Formula  Case  Theory  Remark  Shortest Au-H bond distance [angstrom]  Maximum Au–H bond length [angstrom]  Shortest Au–Au bond [angstrom]  Length of the longest gold–gold bond [angstrom]
uncovered (111) face of gold  surface Au atom (bonded to 2 H and 9 Au; 0.2 Å above the adsorbate-free surface's top heavy atom) beside the adsorbed product of the step H2 → H* + H* (H2 dissociates at a bond to H), coverage 0.86 × 10¹⁴ cm⁻²  r2SCAN+rVV10  the real surface's full reconstruction is left out; the product may have lower forms  1.88  1.89  2.85  3.09